1. nickel silicide NiSi (Pnma, orthorhombic), diffusion of interstitial N: PBEsol on rescaled r2SCAN geometries (remark: not checked against measurements; one hop wasn't confirmed by a DFT saddle, so a barrier may be higher; reaching this path from the most stable site may cost more) migration energy for three-dimensional diffusion excluding zero-point energy 1.03 eV, energy barrier to diffusion in 3D with zero-point vibrational energy from r2SCAN 1.00 eV
2. amorphous In-Ga oxide (In:Ga = 3:1), O atom (bonded to 4 In; 3.33 Å from the defect) at interstitial H (charge +1; as a hydroxyl; nearest metals In at 2.4 Å, Ga at 2.7 Å, In at 2.7 Å, In at 2.8 Å and In at 2.9 Å): r²SCAN (remark: such values missed their lab check; a learned potential made the glass; the sign means little, as η is near 1) ¹⁷O quadrupole coupling constant (C_Q) 1.80 MHz, electric-field-gradient (EFG) asymmetry η 0.91
3. reaction 3 Ir(C2H4)2Cp(g) + 1/2 Si2Cl6(g) + 3 H2(g) → Ir3Si(s) + 3 CpH(g) + 6 C2H4(g) + 3 HCl(g): CCSD(T) with measured sublimation enthalpies and rev-vdW-DF2's formation energy of the solid 298 K reaction enthalpy 1.40 eV
4. reaction Mo((CH3)3CN)* → Mo(CH3C(CH2)(CH3)N)* + H* on Mo/Si-terminated tetragonal MoSi2(110): rev-vdW-DF2 (remark: this method puts whole depositions too far uphill) energy change of the surface reaction, each species adsorbed on its own 0.18 eV
5. an isolated pair of neutral Zr and Pd atoms, lowest electronic state found, relative to the separate atoms: scalar-relativistic r2SCAN (remark: not checked against measurements; r2SCAN's free Zr atom has a configuration that isn't the lowest in CCSD(T)) E_int at R = 1 Å 189.5 eV, E_int at R = 1.1 Å 115.6 eV, E_int at R = 1.2 Å 71.10 eV, E_int at R = 1.3 Å 43.23 eV, E_int at R = 1.4 Å 25.49 eV, E_int at R = 1.5 Å 14.27 eV
6. rhodium silicide RhSi (P213, cubic), antisite disorder, long-range order parameter 0.75, where 1 is ordered and 0 random: GGA-PBEsol (remark: the lattice partly rebuilt itself on relaxing; not fully relaxed) density 8.04 g/cm^3, volume change relative to the perfect crystal with the same number of lattice sites (uncertainty at least 0.5 percentage points) 5.8 %
7. amorphous SiO2 with 4.1 OH per 100 Å² of surface, reaction O-H* + MoCl5 → O-MoCl4* + HCl at a full inhibitor layer of butyl(dimethylamino)dimethylsilane (bound by SiMe2(nBu)(NMe2) + H* → SiC6H15* + C2H7N; 2.1 per nm²), less one molecule per cell,, 1.45 nm² cell, gas at 10 Pa: transition-state theory on optB88-vdW//r2SCAN+rVV10 (remark: not checked against measurements; one patch of a glass that a learned potential made; the slab has a lower form; with estimated vibrations) Arrhenius activation energy of the reaction from the adsorbed state at 400 °C 0.60 eV, log10 of the rate constant from the adsorbed state in s⁻¹ at 400 °C 7.1, log10 of the back-reaction rate constant in s⁻¹ at 400 °C 6.4, Arrhenius desorption energy E_des of the gaseous product, T = 400 °C 0.30 eV, log10 k_des (k_des in s⁻¹) for the gaseous product at 400 °C 12.1, log10 γ (γ = reaction probability per collision) at 400 °C -3.8
8. the (20-21) twin boundary in WC-type TaN: r²SCAN (remark: not checked against measurements; a lower structure may exist) W_sep 3.75 J/m^2